We ran mBJ on cuprite Cu<sub>2</sub>O (uniaxially strained by +3% along [110]) and found that its computed band gap is 0.78 eV. When unstrained Cu2O (cuprite, Pn-3m) is measured, the band gap is 2.17 eV. When Cd<sub>2</sub>Mg<sub>2</sub>S<sub>3</sub>Se [Pmm2] is calculated with HSE06, the computed band gap is 2.75 eV. We ran rev-vdW-DF2 on CoGa<sub>2</sub> [P4/mmm] (-1% (110) biaxial strain) and found that its computed band gap is 0.00 eV. We ran LDA on HgSe [P3<sub>2</sub>21] (uniaxially strained by -0.75% along [1-100]) and found that its computed band gap is 0.48 eV. Experimentally, unstrained HgSe (F-43m) has a band gap of 0.0 eV (zero-gap material). We ran SG4 on ScTiN<sub>2</sub> [R-3m] and found that its computed band gap is 0.00 eV. When γ-MoC [P-6m2] (-2% biaxial strain in the (0001) plane) is calculated with HSE03, the computed band gap is 0.00 eV. In experiments on unstrained MoC (NaCl type, Fm-3m), the band gap is 0 eV (a metal, no gap). When NaBaSeF [P4/nmm] (on the lattice of NaBaTeF) is calculated with GW (G0W0 from HSE06), the computed band gap is 4.30 eV. We ran optB88-vdW on TiNbVBi [I4/mmm] (+0.5% (100) biaxial strain) and found that its computed band gap is 0.00 eV. When AlGe<sub>2</sub>Sb [I-42d] is calculated with HSE06, the computed band gap is 0.79 eV. When Na<sub>2</sub>Cu<sub>2</sub>SeTe [P-6m2] is calculated with r2SCAN (remark: doubtful: the gap is so narrow that the bands may be crossed or inverted), the computed band gap is 0.11 eV. When Cd<sub>3</sub>Hg<sub>2</sub>S<sub>4</sub>Te [Imm2] is calculated with r²SCAN50, the computed band gap is 2.92 eV. When Ga3PAs2 [I-4m2] (+2.4% biaxial strain in the (001) plane) is calculated with r2SCAN, the computed band gap is 0.99 eV.